Computed values

With diffusion Monte Carlo on cohesion (with LDA's fixed nodes, against r²SCAN+rVV10), we obtain for BaSe2S (P-42_1m) a correction by diffusion Monte Carlo to the cohesive energy of -0.19 eV per atom.

With diffusion Monte Carlo on cohesion (with LDA's fixed nodes, against r²SCAN+rVV10), we obtain for Ba3Te4O11 (P-1) a correction by diffusion Monte Carlo to the cohesive energy of -0.33 eV per atom.